Crystal & Space group & System & Functional & Remark & Result & measured \\
\hline
tetragonal Nb5O2 & #139 & - & r2SCAN+D3(BJ) & - & lowest optical phonon at the zone centre (negative if imaginary) 74.87 cm⁻¹ & - \\
rhombohedral MnAuF6 & #148 & - & DFT-PBEsol & - & formation energy -1.69 eV per atom & - \\
tetragonal MgCuZn2O4 & #121 & 6 GPa & DFT-PBEsol & - & magnetic moment 0.12 μB per atom & - \\
tetragonal Y4InS3 & #139 & - & hybrid DFT (HSE06) & - & formation energy -1.75 eV per atom & - \\
langasite-type La3Ga5SnO14 & - & -2% isotropic strain within the (0001) plane & DFT (r2SCAN) & - & energy relative to the unstrained cell 7.952 meV/atom; mean in-plane stress, positive in tension -4.586 GPa & - \\
ordered GeS1.5Te0.5 & - & atomically thin sheet, in-plane ε_xx = ε_yy = +1.6% & DFT (LDA) & - & work function 5.54 eV & - \\
CuAl2-type iron distannide & - & -1.6% isotropic strain within the (001) plane & r2SCAN+rVV10 & - & density of states within about 0.2 eV of the Fermi level 0.429 states/eV per atom; spin polarisation near the Fermi level -5.89 %; largest spin moment on one atom 2.244 μB & unstrained FeSn2 (tetragonal, I4/mcm): ordered moment = 1.6 μB (for Fe, neutron diffraction) \\
trigonal Cr2PdTe6 & #162 & 4 GPa & DFT (LDA) & - & magnetic moment 0.54 μB per atom & - \\
triclinic CoS2O7 & #2 & - & PET-OMat-S (machine-learned potential) & - & volume 14.2 Å³ per atom & - \\
tetragonal WFe2Ni & #123 & -1.6% isotropic strain within the (001) plane & DFT (LDA) & - & density of states within about 0.2 eV of the Fermi level 0.932 states/eV per atom; mean Fermi velocity 2.649 10⁵ m/s; largest spin moment on one atom 0.000 μB & - \\
LaInS2 & R-3m & -1.5% biaxial strain in the (0001) plane & DFT (r2SCAN) & - & electron effective mass 1.35 electron masses & - \\
MoWPt4Si6 & Pm & -1% biaxial strain in the (001) plane & optB88-vdW & - & density of states within about 0.4 eV of the Fermi level 0.220 states/eV per atom & - \\
orthorhombic PuIn2 & #65 & +1.5% isotropic strain within the (100) plane & PET-OMat-S (machine-learned potential) & not the ground state & energy relative to the unstrained cell 2.240 meV/atom; mean in-plane stress, positive in tension 0.913 GPa & - \\
orthorhombic MoFe2Ge & #40 & - & DFT-PBEsol & - & volume 12.7 Å³ per atom & - \\
tetragonal ordered In0.8Ga0.2N & #82 & - & SevenNet-l3i5+D3(BJ) (machine-learned potential) & - & elastic constant C44 81.17 GPa; Poisson's ratio (Hill average) 0.331; Vickers hardness (empirical estimate) 8.037 GPa; longitudinal speed of sound in a polycrystal 5.616 km/s; transverse speed of sound in a polycrystal 2.820 km/s; elastic Debye temperature 383.0 K & - \\
orthorhombic IrCoRhAl4 & #38 & +2% isotropic strain within the (001) plane & r2SCAN+rVV10 & - & volume 14.4 Å³ per atom & - \\
tetragonal BeIn2SiN4 & #121 & - & MS1 & - & volume 11.7 Å³ per atom & - \\
orthorhombic ZrGeO4 (zirconium germanate) & #65 & - & DFT-PBEsol & - & formation energy -2.56 eV per atom & - \\
hexagonal La6InPb2 & #189 & - & r2SCAN+SOC & - & density of states within about 0.2 eV of the Fermi level 1.336 states/eV per atom & - \\
orthorhombic RuC (ruthenium carbide) & #71 & keeping the RuB lattice & DFT (r2SCAN) & - & mean distance to the nearest neighbour 2.077 Å; mean distance from the C site to its first shell of neighbours 2.007 Å & - \\
tetragonal VRuPd2 & #123 & - & PET-OMat-S (machine-learned potential) & - & formation energy -0.13 eV per atom & - \\
CAl4Cl6O & R3m & - & rVV10 & - & volume 26.0 Å³ per atom & - \\
monoclinic HfZr2S3Te3 & #8 & 6 GPa & DFT (LDA) & - & density of states within about 0.2 eV of the Fermi level 0.222 states/eV per atom & - \\
tetragonal Ir5CoAl4 & #123 & +1% (001) biaxial strain, out-of-plane dimension fixed & DFT-PBEsol & - & magnetic moment 0.28 μB per atom & - \\